We ran RPBE-D3//r²SCAN+rVV10 on HBr on the bare In2O3(111) surface, bixbyite structure (not dissociated, surface concentration 0.56E14 cm-2) (remark: not checked against measurements; at best metastable, as a reacted form is lower in r2SCAN+rVV10) and found that its adsorption energy (negative if bound) is -0.38 eV.
We ran r²SCAN+rVV10//rev-vdW-DF2 on AlHBr2 adsorbed on the Mo(110) surface (remark: the same calculation in rev-vdW-DF2 missed its lab check; some starts fell apart, so it may be short-lived) and found that its adsorption energy (negative if bound) is -3.23 eV and its formation energy (against Al(s), HBr(g) and H2(g)) is -4.90 eV.
When SiMe3(NMe2) adsorbed on bare β-Mo2N(001) (not dissociated, surface concentration 0.69E14 cm-2) is calculated with vdW-DF2 (remark: the same calculation in r2SCAN+rVV10 missed its lab check; the surface is metastable, as it has a lower form), the adsorption energy (negative if bound) is -0.93 eV.
We ran rev-vdW-DF2//r²SCAN+rVV10 on AlMe3 adsorbed on GaN(0001), with NH2 on three in four of the top Ga atoms and NH3 on the rest (not dissociated, surface concentration 0.95E14 cm-2) (remark: not checked against measurements; the slab has an unscreened polarization field; counts from the monomer, though the vapour can be largely dimers) and found that its adsorption energy (negative if bound) is -0.91 eV.
We ran r²SCAN+rVV10 on SiCl4/hydroxylated m-HfO2(-111), OH density 2.3 nm⁻² terminal and 2.3 nm⁻² bridging (not dissociated, surface concentration 0.76E14 cm-2) (remark: not checked against measurements; at best metastable, as a reacted form is lower in r2SCAN+rVV10) and found that its adsorption energy (negative if bound) is -1.32 eV.
When WF6 on H-terminated 4H-SiC(0001), all top-layer Si dangling bonds capped by H (not dissociated, surface concentration 1.02E14 cm-2) is calculated with ωB97M-V//r²SCAN+rVV10 (remark: not checked against measurements), the adsorption energy (negative if bound) is -0.24 eV.
When Ta(NMe2)5 adsorbed on θ-TaN(0001), with a full layer of NH in the places of the next N (not dissociated, surface concentration 1.12E14 cm-2) is calculated with r²SCAN+rVV10 (remark: not checked against measurements; an idealized termination), the adsorption energy (negative if bound) is -1.03 eV.
We ran ωB97M-V//r²SCAN+rVV10 on SiH3(NMe2) adsorbed on β-Si3N4(0001) with 6.0 NH2 and 6.0 NH per nm² (coverage 0.67 per nm², intact) (remark: not checked against measurements) and found that its adsorption energy (negative if bound) is -0.42 eV.